Q: What does r²SCAN give for a neutral Se-on-S antisite in BaLaCuS2Se (space group Cmcm) (36-atom cell, from the pure elements)?
A: The formation enthalpy is 0.3 eV.

Q: What does HSE give for the Sb(Si) defect in platinum silicide (Pt3Si) (space group C2/m, no. 12) (1 out of 8)?
A: The electronic DOS in a window of about ±0.4 eV centered on the Fermi energy is 0.210 states/eV per atom.

Task: estimate the HSE result for AgBC4P3N (space group R3m).
Answer: V/N 25 A^3/atom

Q: What does GGA-PBEsol give for the (110) surface of Y4CN (space group Imma) (7.5 Å film)?
A: The γ_surf is 1.0 J/m².